First-principles data

| Compound | Space group | System | Functional | Remark | Result |
|---|---|---|---|---|---|
| Sr3InO | Pm-3m | -2% isotropic strain within the (001) plane | DFT-PBEsol | doubtful | total energy per atom referenced to zero strain 3.237 meV/atom |
| SiSe2 | I-42d | - | DFT-PBEsol | - | B0 23 GPa |
| Nb2Ru2CN | Pm | - | DFT-PBEsol | - | enthalpy of formation -0.23 eV atom⁻¹ |
| Ba3Hf2TiO9 | P-3m1 | - | DFT-PBEsol | - | calculated min. direct gap 2.800 eV |